First-principles data

Calculations on LuNb₂Al₄ in I4/mmm with DFT (PBEsol) yield an incompressibility of 121 GPa. Calculations on RePd₅ in Cmmm ((001)-plane biaxial strain: -1.2%) with DFT (PBEsol) yield an average volume per atom of 14 Å3/atom. With vdW-DF3-opt1, we obtain for LaCuAuSn₂ in I4̄m2 an average volume per atom of 23 Å3/atom. With rVV10, we obtain for C2H6N4Se2 in P21/c (+0.5% biaxial strain in the (001) plane) (remark: doubtful: the cell may not be fully relaxed) an effective mass of electrons of 2.96 mₑ. With r2SCAN+rVV10, we obtain for Ta₄AlW₅ in P4/mmm an E_form of 0.0 eV per atom. With SevenNet-0 (machine-learned potential), we obtain for RbMoTeO₆ in P3̄1m a highest zone-center phonon frequency of the computed cell of 598.2 cm-1 and a relative energy E_rel (reference: P312 ordering) of 51.94 meV/atom. With MACE-MPA-0+D3(BJ) (machine-learned potential), we obtain for C₂H₈Cl₂N₄Se₂Zn in P1̄ a wavenumber of the lowest-lying optical phonon at the Brillouin zone centre (negative if imaginary) of 32.23 cm-1. Calculations on MgPb₃S₂SeTe in I4mm (uniaxial strain ∥ [110]: +0.8%) with MS1 yield a theoretical bandgap energy of 0.8 eV. Calculations on Zn7CuO8 in P4/mmm with HISS yield a net magnetic moment μ of 0.1 Bohr magnetons per atom. With PBEsol+DMFT, we obtain for MnFe₅Co₂ in I4/mmm a largest paramagnetic-state d-shell local moment at long times of 2.179 Bohr magnetons and a largest instantaneous d-shell magnetic moment of 2.833 Bohr magnetons. Calculations on IrRh₅Al₈ in P2/m (ε_biax = +1.5% in the (001) plane, all other strains zero) with DFT (r2SCAN) yield an electronic DOS in a window of about ±0.4 eV centered on the Fermi energy of 0.418 states/eV per atom and an avg. in-plane stress (+ = tension) of 5.675 GPa. With DFT (r2SCAN), we obtain for dimanganese nitride in Pbcn (ferromagnetic) (remark: doubtful) an average volume per atom of 10 Å3/atom. Calculations on HfFe₄Al in F4̄3m (up-up-down-down antiferromagnetic order) with DFT (LDA) yield an electronic DOS in a window of about ±0.2 eV centered on the Fermi energy of 1.655 states/eV per atom, a maximum site-projected spin moment of 0.694 Bohr magnetons and a total energy with respect to the ferromagnetically initialised state of 111.6 meV per Fe atom. With MACE-MPA-0 (machine-learned potential), we obtain for TiPd₃Si₅ in Imm2 a wavenumber of the lowest-lying optical phonon at the Brillouin zone centre (negative if imaginary) of 52.78 cm-1. Calculations on ordered NaNbSe₁.₅S₀.₅ in P3m1 with hybrid DFT (HSE06) yield a theoretical Eg^dir of 1.370 eV and a hole effective mass mh* harmonically averaged over directions of 0.635 mₑ. With DFT (PBEsol), we obtain for orthorhombic barium disilicide a hole effective mass mh* harmonically averaged over directions of 0.452 mₑ. With DFT (PBEsol), we obtain for Ag₆Cu₃AlIn₂ in C2/m an E_form of 0.0 eV per atom. With DFT (r2SCAN), we obtain for ordered In₀.₅Ga₂.₅BP₄ in R3m (uniaxial strain ∥ [0001]: -1.6%) a strain energy Es of 3.161 meV/atom and a σ (uniaxial, tension positive) of -3.335 GPa. With DFT (PBEsol), we obtain for barium zincate in P3₁21 (+2% [0001] uniaxial strain, lateral dimensions fixed) a hole effective mass mh* harmonically averaged over directions of 2.123 mₑ, a strain energy Es of 2.330 meV/atom and a σ (uniaxial, tension positive) of 2.491 GPa. Calculations on carbon dioxide in P4₂/mnm (at a pressure of 1.5 GPa) with HSE06+D3 yield a theoretical Eg^dir of 8.976 eV. Calculations on rhombohedral ScCuO₂ with HSE03 yield an effective mass of electrons of 0.69 mₑ. Calculations on TlInF₆ in R3̄ with DFT (PBEsol) yield a G_VRH of 16.08 GPa, a polycrystalline Young's modulus (Hill) of 36.76 GPa, a C11 of 31.94 GPa, a C12 of -3.30 GPa and a C13 of 19.40 GPa. Calculations on Ba6Bi3Se2 in I4/mmm with MACE-MPA-0 (machine-learned potential) yield an E_form of -1.2 eV per atom. Calculations on ordered Mg₀.₂Hg₀.₈S in P3m1 (P3m1 chemical order, 20% hetero-pairs) with SevenNet-0+D3(BJ) (machine-learned potential) yield an average volume per atom of 25 Å3/atom.